Computed values

Task: estimate the HSE06 on r2SCAN geometries result for an O atom (bonded to 2 In and 1 Ga; 3.09 Å from the defect) at an O vacancy holding one H (charge -1; as H on metal; the missing O was bonded to 1 In, 1 Ga and 1 Zn; nearest metals In at 1.6 Å, Ga at 1.7 Å, Zn at 2.5 Å, Zn at 2.7 Å and Ga at 3.7 Å) in amorphous InGaZnO4 (a-InGaZnO4) (remark: such values missed their lab check; a learned potential made the glass; metals trap two of the electrons, and in HSE06 such forms are almost never as stable as charge +1).
Answer: ¹⁷O C_Q 5.08 MHz

Q: What does r2SCAN + T-matrix and Boltzmann transport give for a Mg dopant on a Si site in β-carborundum (1E20 defects/cc, defect charge -2, free-carrier scattering off) (remark: this method missed its lab check on dopants that give free carriers; may not be converged in the phonon mesh)?
A: The lattice thermal conductivity at 300 K with defect scattering from the mass difference only is 496 W/(m K).

Q: What does PBEsol ΔSCF on r2SCAN+rVV10 geometries give for a surface Si atom (bonded to 3 N, and to O of the adsorbate; 1.4 Å below the adsorbate-free surface's top heavy atom) beside reacted CF3COOH (split into C2F3O2 (on Si) and H (on N)) on amorphous Si3N4 slab terminated by NH2 (4.3 nm⁻²) and NH (4.3 nm⁻²) (adsorbed at an areal density of 0.86/nm²) (remark: its lab check passed, but had no case like this; one small patch, and a learned potential made the glass; the surface is metastable, as it has a lower form; other products may be lower)?
A: The EB(Si 2p3/2) (adsorbate-free surface E_vac = 0, calibrated to one experimental line) is 106.19 eV and the ΔEB(Si 2p3/2) relative to the substrate line is 1.08 eV.

Task: estimate the HSE06 ΔSCF on r2SCAN geometries result for amorphous In2O3 (a-In2O3) (no defects, quench #3) (remark: such values missed their lab check; a learned potential made the glass).
Answer: Δ(ΔBE) vs. crystalline In2O3 (mean O 1s BE minus mean In 3d BE) -0.09 eV

Q: What does rev-vdW-DF2 give for the reaction SiH2N(CH3)2* → N(CH3)2* + SiH2* on Sc/Si-terminated ScSi(010) (axes c < a < b) (remark: this method missed its lab check; the program warned about an electronic state; no saddle, as the path falls straight to the products)?
A: The peak energy of the proposed reaction pathway with respect to the adsorbed reactant is 0.21 eV.

Task: estimate the r2SCAN+rVV10//rev-vdW-DF2 result for the reaction CH2CHCH* + O* → CHCHCH* + OH* on Co(0001) (remark: the same calculation in rev-vdW-DF2 missed its lab check).
Answer: activation energy relative to the separately adsorbed reactants 1.11 eV

Q: What does r2SCAN+rVV10 give for the reaction Mo(PhEt)2 → Mo(PhEt)* + PhEt (Mo(PhEt)2 = bis(ethylbenzene)molybdenum) on monoclinic ZrO2(-111), hydroxylated (4.5 bridging OH per nm²) (1.33 nm² of surface per supercell)?
A: The QTAIM charge of the reacting O atom at the transition state is -1.30 e and the QTAIM charge of the reacting Mo atom at the transition state is 1.12 e.

Q: What does HSE06 ΔSCF on r2SCAN+rVV10 geometries give for a C atom (in C7H6O; bonded to H and 2 C; one of 5 alike) of reacted benzaldehyde (turned into C8H9O (with CH3 from the slab, on Si)) on (101)-oriented α-cristobalite SiO2 with surface concentrations of 2.4 × 10¹⁴ OSi(CH3)3/cm² and 2.4 × 10¹⁴ OH/cm² (adsorbed at an areal density of 0.61/nm²) (remark: its lab check passed, but had no case like this; one of several forms of this termination; other products may be lower)?
A: The EB(C 1s) (adsorbate-free surface E_vac = 0, calibrated to one experimental line) is 289.13 eV.

Q: What does r2SCAN ΔSCF on r2SCAN+rVV10 geometries give for a C atom (bonded to H and 2 C) of intact adsorbed hexafluoroacetylacetone (enol) on amorphous Al2O3 with a surface OH density of 7.2 nm⁻² (adsorbed at an areal density of 0.90/nm²) (remark: its lab check passed, but had no case like this; one small patch, and a learned potential made the glass; the surface is metastable, as it has a lower form; less sure, as electrons probably drifted into a level that the hole pulls down)?
A: The EB(C 1s) (adsorbate-free surface E_vac = 0, calibrated to one experimental line) is 290.55 eV.

Q: What does RPBE on rescaled r2SCAN geometries give for a free-standing (110) slab, 0.42 nm thick, of IrAl (#221) (2 ML, T = 300 K, I ∥ [001]) (remark: not checked against measurements)?
A: The width-normalized ballistic conductance at ΔEF = -0.2 eV is 6.36 G₀/nm, the width-normalized ballistic conductance at ΔEF = -0.1 eV is 6.04 G₀/nm, the width-normalized ballistic conductance at ΔEF = +0.1 eV is 5.28 G₀/nm and the width-normalized ballistic conductance at ΔEF = +0.2 eV is 5.07 G₀/nm.

Task: estimate the r2SCAN + transition-state theory with a kT/h prefactor result for near-interface oxygen vacancy in a-SiO2/a-InGaZnO4, structural model 2 (5.4 Å into the amorphous SiO2 from interface 1, total charge +1, reaction: Si-H-Si → Si-Si + H on a nearby anion) (remark: one path at one site in one model; not checked against measurements).
Answer: base-10 logarithm of the zero-point-corrected forward rate in s⁻¹ at 125 °C -13.6 and base-10 logarithm of the zero-point-corrected forward rate in s⁻¹ at 400 °C -2.5

Task: estimate the r2SCAN+rVV10 result for monoclinic (P21/c) ZrO2 where Gd and Si occupy 6.25% and 3.12% of the cation sites and compensating vacancies occupy 1.56% of the O sites (cell and ions relaxed to zero stress, single Zr29Gd2SiO63 SQS cell).
Answer: average Z*_Born(Gd) 3.98 e, average Z*_Born(Zr) 5.26 e, average Z*_Born(Si) 3.99 e and average Z*_Born(O) -2.61 e